Calculated properties

| Compound | System | Method | Remark | ΔΦ<sub>B</sub>,n (> 0 when the effective work function increases) [eV] |
|---|---|---|---|---|
| O vacancy in TiN(001)/m-HfO<sub>2</sub>(010)/TiN(001) | mixed Hf/Ti site (4 Hf, 1 Ti), 2.2 Å from the electrode's outermost plane at interface 2, 9.4×10¹³ cm⁻² | r2SCAN meta-GGA | one site in one model; only its sign was checked against measurements | 0.05 |
| aluminum on hafnium's site in a stack of monoclinic HfO<sub>2</sub>(010) sandwiched between Pt(111) electrodes | monoclinic HfO<sub>2</sub> region, 3.1 Å away from the last atomic plane of the electrode at interface 1, bonded to 7×O, 9.4×10¹³ cm⁻² | DFT (PBEsol) | one site in one model; the defect moves or rebonds away from this site; only its sign was checked against measurements | 0.09 |
| C_O substitution in the W(110)/amorphous Al<sub>2</sub>O<sub>3</sub>/W(110) sandwich containing 6.2 extra O per nm² | mixed Al/W site (1 Al, 3 W), 1.2 Å from the electrode's outermost plane at interface 1, 8.8×10¹³ cm⁻² | HSE06 hybrid DFT | one site in one model; only its sign was checked against measurements | 0.22 |
| Si substituting for Hf in a stack of amorphous HfO<sub>2</sub> sandwiched between TaN(001) electrodes, with 4.8 nm⁻² of excess O | mixed N/O site (1 N, 6 O), 3.0 Å from the electrode's outermost plane at interface 1, 8.0×10¹³ cm⁻² | HSE06 hybrid DFT | one site in one model; includes a wider rearrangement of the stack; another form of the defect shifts it differently; only its sign was checked against measurements | -0.12 |
| Mo vacancy in a stack of amorphous Al2O3 between Mo(110) electrodes with 6.2 more O per nm² | electrode termination layer at interface 1, bonded to 6 Mo and 3 O atoms, sheet density 8.9×10¹³/cm² | LAK | one site in one model; only its sign was checked against measurements | 0.22 |
| interstitial O in a stack of amorphous HfO2 between Ti3AlC(001) electrodes | 1.8 Å from the electrode's outer plane at interface 2, 7.2×10¹³ per cm² | LAK | one site in one model; only its sign was checked against measurements | 0.10 |
| an O vacancy in a stack of orthorhombic Hf0.5Zr0.5O2 between TiN(111) electrodes | 1.4 Å from the electrode's outer plane at interface 2, at a site bonded to 2 Hf + 3 Ti, 6.3×10¹³ per cm² | HSE06 hybrid DFT | one site in one model; the oxide holds a little charge at the Fermi level; run without spin; only its sign was checked against measurements | 0.02 |
| interstitial H in a stack of monoclinic ZrO2(010) between TiN(001) electrodes with 5.5 more O per nm² | 2.0 Å from the electrode's outer plane at interface 1, 9.2×10¹³ per cm² | r2SCAN meta-GGA | one site in one model; only its sign was checked against measurements | -0.10 |
| Si on Mo's site in a stack of monoclinic HfO2(010) between Mo(110) electrodes with 5.6 more O per nm² | electrode termination layer at interface 1, bonded to 9 Mo and 2 O atoms, sheet density 9.4×10¹³/cm² | LAK | one site in one model; includes another atom's leaving its site; another form of the defect shifts it differently; includes a wider rearrangement of the stack; only its sign was checked against measurements | 0.01 |
| Y_Si substitution in the Mo(110)/amorphous SiO<sub>2</sub>/Mo(110) sandwich containing 1.8 extra O per nm² | 3.9 angstrom from the electrode's outer atomic plane at interface no. 1, inside non-crystalline SiO<sub>2</sub>, bonding partners 4 O, 8.9×10¹³ per square centimetre | DFT (PBEsol) | one site in one model; the defect moves or rebonds away from this site; includes a wider rearrangement of the stack; only its sign was checked against measurements | 0.42 |
| Si on Al's site in a stack of amorphous Al2O3 between TaN(001) electrodes with 4.8 more O per nm² | 2.9 Å from the electrode's outer plane at interface 1, at a site bonded to 4 O, 8.0×10¹³ per cm² | DFT (PBEsol) | one site in one model; includes a wider rearrangement of the stack; only its sign was checked against measurements | -0.31 |
| O_N substitution in the TiN(001)/amorphous Ta<sub>2</sub>O<sub>5</sub>/TiN(001) sandwich containing 5.2 extra O per nm² | interface 1, electrode-side interfacial plane, coordination 5 Ti, 8.6×10^13 cm^-2 | DFT (PBEsol) | one site in one model; only its sign was checked against measurements | -0.02 |
| N_O substitution in the Ru(0001)/amorphous SiO<sub>2</sub>/Ru(0001) sandwich containing 1.1 extra O per nm² | 4.4 angstrom from the electrode's outer atomic plane at interface no. 1, inside non-crystalline SiO<sub>2</sub>, bonding partners 2 Si, 10.5×10¹³ per square centimetre | LAK | one site in one model; only its sign was checked against measurements | 1.74 |
| W vacancy in a stack of orthorhombic Hf0.5Zr0.5O2 between W(001) electrodes | electrode termination layer at interface 1, bonded to 2 Hf and 8 W atoms, sheet density 7.5×10¹³/cm² | r2SCAN meta-GGA | one site in one model; the defect moves or rebonds away from this site; only its sign was checked against measurements | 0.27 |